Crystal, System, Method, Result
"second transition state in the aqueous cleavage of the Sn-O bond of Sn(OH)3-OIn(OH)2(H2O) (a cluster model of an oxide of In, Ga, Zn or Sn, such as IGZO or ITO) by H2O2 (keeping its O-O bond)", "3 further explicit waters, etchant at 1 mol/L, a path on which the metal first binds the new group; at this point: Sn-O breaks", ωB97M-V/SMD//B3LYP-D4, Wiberg bond order (WBO) of the tin–oxygen bond to the leaving group 0.05; charge of the central Sn in Knizia's intrinsic atomic orbital scheme 1.94 e; partial charge on the leaving oxygen from intrinsic atomic orbital analysis -0.91 e
the intermediate in the aqueous cleavage of the Sn-O bond of Sn(CH3)(OH)2-OSn(OH)2CH3 (a cluster model of a tin-oxo resist) by acetic acid, "3 further explicit waters, etchant at 1 mol/L, a path on which the metal first binds the new group; at this point: with the bond whole and a new group other than water on the metal", ωB97M-V/SMD//B3LYP-D4, Wiberg bond order (WBO) of the tin–oxygen bond to the leaving group 0.51
"second transition state in the aqueous cleavage of the Sn-O bond of Sn(OH)3-OIn(OH)2(H2O) (a cluster model of an oxide of In, Ga, Zn or Sn, such as IGZO or ITO) by HCl", "3 further explicit waters, etchant at 1 mol/L, its parts already together, a path on which the metal first binds the new group; at this point: Sn-O breaks", ωB97M-V/SMD//B3LYP-D4, Wiberg bond order (WBO) of the tin–oxygen bond to the leaving group 0.05
the third transition state in the aqueous cleavage of the Sn-O bond of Sn(CH3)2(OH)-OSn(OH)2CH3 (a cluster model of a tin-oxo resist) by HF2⁻, "3 further explicit waters, etchant at 1 mol/L, a path on which the metal first binds the new group; at this point: 2 H transfers", ωB97M-V/SMD//B3LYP-D4, Wiberg bond order (WBO) of the tin–oxygen bond to the leaving group 0.50; charge of the central Sn in Knizia's intrinsic atomic orbital scheme 1.79 e; partial charge on the leaving oxygen from intrinsic atomic orbital analysis -0.87 e
SnO2 model cluster SnF3-OSn(OH)3 at the first transition state of its tin–oxygen bond cleavage by HF in aqueous medium, "3 further explicit waters, etchant at 1 mol/L, a path on which the metal first binds the new group; at this point: Sn-F forms and H transfer", ωB97M-V/SMD//B3LYP-D4, Wiberg bond order (WBO) of the tin–oxygen bond to the leaving group 0.45; charge of the central Sn in Knizia's intrinsic atomic orbital scheme 2.14 e; partial charge on the leaving oxygen from intrinsic atomic orbital analysis -0.85 e
"the second transition state in the aqueous cleavage of the Sn-O bond of Sn(OH)3-OGa(OH)2(H2O) (a cluster model of an oxide of In, Ga, Zn or Sn, such as IGZO or ITO) by HF", "3 further explicit waters, etchant at 1 mol/L, a path on which the metal first binds the new group; at this point: Sn-O breaks and H transfer", ωB97M-V/SMD//B3LYP-D4, Wiberg bond order (WBO) of the tin–oxygen bond to the leaving group 0.03; charge of the central Sn in Knizia's intrinsic atomic orbital scheme 2.01 e; partial charge on the leaving oxygen from intrinsic atomic orbital analysis -0.92 e
SnO2 model cluster SnF3-OSn(OH)3 at the first transition state of its tin–oxygen bond cleavage by HCl in aqueous medium, "3 further explicit waters, etchant at 1 mol/L, its parts already together, a path on which the metal first binds the new group; at this point: Sn-Cl forms", ωB97M-V/SMD//B3LYP-D4, Wiberg bond order (WBO) of the tin–oxygen bond to the leaving group 0.42; charge of the central Sn in Knizia's intrinsic atomic orbital scheme 2.11 e; partial charge on the leaving oxygen from intrinsic atomic orbital analysis -0.84 e; Wiberg bond index of the forming Sn–Cl bond 0.09